DFT results

LiAgPbCl6 (space group P-31c)
functional: r2SCAN+rVV10
per-atom electron population of the occupied Ag(4d) states: 9.8
Ag 4d-band center vs. VBM (occupied states): -1.84 eV
per-atom electron population of the occupied Pb(6s) states: 1.4
Pb 6s-band center vs. VBM (occupied states): -8.39 eV
per-atom electron population of the occupied Pb(6p) states: 1.6
per-atom electron population of the occupied Cl(3p) states: 5.5

Pt₂Sb₂Sr (space group #12)
functional: DFT (r2SCAN)
per-atom electron population of the occupied Pt(5d) states: 9.2
DOS-weighted average of E − EF over occupied Pt 5d states: -3.59 eV
per-atom electron population of the occupied Sb(5s) states: 1.7
DOS-weighted average of E − EF over occupied Sb 5s states: -10.08 eV
per-atom electron population of the occupied Sb(5p) states: 3.6
DOS-weighted average of E − EF over occupied Sb 5p states: -4.05 eV

In₁₂La₃Zr (space group #123)
functional: DFT (r2SCAN)
per-atom electron population of the occupied La(5d) states: 2.5
DOS-weighted average of E − EF over occupied La 5d states: -2.11 eV
per-atom electron population of the occupied La(4f) states: 0.1
DOS-weighted average of E − EF over occupied La 4f states: -1.11 eV
per-atom electron population of the occupied Zr(4d) states: 3.2
DOS-weighted average of E − EF over occupied Zr 4d states: -1.90 eV

As₂O₈ScY (space group #119)
functional: DFT (r2SCAN)
per-atom electron population of the occupied As(4p) states: 1.2
As 4p-band center vs. VBM (occupied states): -4.46 eV
per-atom electron population of the occupied O(2p) states: 4.9
O 2p-band center vs. VBM (occupied states): -2.08 eV

C11H12Cl3N2O2PS (space group P-1)
functional: r2SCAN+rVV10
per-atom electron population of the occupied O(2p) states: 5.0
O 2p-band center vs. VBM (occupied states): -2.68 eV
per-atom electron population of the occupied N(2p) states: 3.6
N 2p-band center vs. VBM (occupied states): -6.19 eV
per-atom electron population of the occupied S(3p) states: 3.8
S 3p-band center vs. VBM (occupied states): -4.07 eV

C₂₄H₁₆Au₂N₈Pt (space group #2)
functional: r2SCAN+rVV10
per-atom electron population of the occupied N(2p) states: 3.5
N 2p-band center vs. VBM (occupied states): -3.95 eV
per-atom electron population of the occupied H(1s) states: 0.7
H 1s-band center vs. VBM (occupied states): -6.18 eV

C₁₂H₈Cl₂N₄Ni (space group #14)
functional: r2SCAN+rVV10
per-atom electron population of the occupied H(1s) states: 0.7
H 1s-band center vs. VBM (occupied states): -6.45 eV
per-atom electron population of the occupied Cl(3p) states: 5.6
Cl 3p-band center vs. VBM (occupied states): -2.19 eV

KTl2UBr6 (space group R3)
functional: r2SCAN+U
per-atom electron population of the occupied K(3p) states: 6.0
K 3p-band center vs. VBM (occupied states): -14.09 eV
per-atom electron population of the occupied Tl(6s) states: 2.0
Tl 6s-band center vs. VBM (occupied states): -5.14 eV
per-atom electron population of the occupied Tl(6p) states: 0.7
per-atom electron population of the occupied U(6d) states: 1.7

AuNi (space group #129)
functional: DFT (r2SCAN)
per-atom electron population of the occupied Ni(3d) states: 8.8
DOS-weighted average of E − EF over occupied Ni 3d states: -1.92 eV
per-atom electron population of the occupied Au(5d) states: 9.7
DOS-weighted average of E − EF over occupied Au 5d states: -4.60 eV

EuCd2Sb2 (space group P-3m1)
functional: r2SCAN+rVV10
per-atom electron population of the occupied Eu(5d) states: 1.6
per-atom electron population of the occupied Eu(4f) states: 6.9
DOS-weighted average of E − EF over occupied Eu 4f states: -0.43 eV
per-atom electron population of the occupied Cd(4d) states: 10
DOS-weighted average of E − EF over occupied Cd 4d states: -9.76 eV
per-atom electron population of the occupied Sb(5s) states: 1.6

Fe₂Pd₆V (space group #12)
functional: DFT (r2SCAN)
per-atom electron population of the occupied V(3d) states: 3.7
DOS-weighted average of E − EF over occupied V 3d states: -2.03 eV
per-atom electron population of the occupied Fe(3d) states: 6.4
DOS-weighted average of E − EF over occupied Fe 3d states: -3.66 eV
per-atom electron population of the occupied Pd(4d) states: 9.3
DOS-weighted average of E − EF over occupied Pd 4d states: -3.20 eV

NbP2Se6 (space group P1)
functional: r2SCAN+rVV10
per-atom electron population of the occupied Nb(4d) states: 3.9
Nb 4d-band center vs. VBM (occupied states): -2.91 eV
per-atom electron population of the occupied P(3p) states: 3.0
per-atom electron population of the occupied Se(4p) states: 4.3
Se 4p-band center vs. VBM (occupied states): -3.03 eV

ZnGaAlTe4 (space group I-4)
functional: r2SCAN+rVV10
per-atom electron population of the occupied Te(5s) states: 1.7
Te 5s-band center vs. VBM (occupied states): -10.91 eV
per-atom electron population of the occupied Te(5p) states: 4.5
Te 5p-band center vs. VBM (occupied states): -2.34 eV

As₄Fe₄NaSr (space group #65)
functional: DFT (r2SCAN)
per-atom electron population of the occupied Fe(3d) states: 6.7
DOS-weighted average of E − EF over occupied Fe 3d states: -3.32 eV
per-atom electron population of the occupied As(4s) states: 1.7
DOS-weighted average of E − EF over occupied As 4s states: -11.56 eV
per-atom electron population of the occupied As(4p) states: 4.2
DOS-weighted average of E − EF over occupied As 4p states: -3.51 eV

C₇H₅ClO₂Os (space group #14)
functional: r2SCAN+rVV10
per-atom electron population of the occupied O(2p) states: 4.4
O 2p-band center vs. VBM (occupied states): -6.00 eV
per-atom electron population of the occupied Cl(3p) states: 5.5
Cl 3p-band center vs. VBM (occupied states): -1.99 eV

BLiPt₃ (space group #189)
functional: DFT (r2SCAN)
per-atom electron population of the occupied Pt(5d) states: 8.9
DOS-weighted average of E − EF over occupied Pt 5d states: -3.63 eV
per-atom electron population of the occupied B(2p) states: 2.5
DOS-weighted average of E − EF over occupied B 2p states: -5.39 eV